Calculated properties

C20H20N4 (P-1, triclinic) / HSE06 / calculated minimum vertical gap between the valence and conduction bands 3.86 eV / calculated E_gap with SO coupling 3.86 eV
Ca1 F4 Pd1 (I-4m2, tetragonal) / HSE06 / calculated minimum vertical gap between the valence and conduction bands 4.14 eV / calculated E_gap with SO coupling 3.96 eV
Ba1 Cr2 S4 (Pmmn, orthorhombic) / HSE06 / calculated minimum vertical gap between the valence and conduction bands 2.48 eV
Ca3 Ce2 P6 Zr1 (C2/m, monoclinic) / HSE06 / calculated minimum vertical gap between the valence and conduction bands 1.24 eV / calculated E_gap with SO coupling 0.68 eV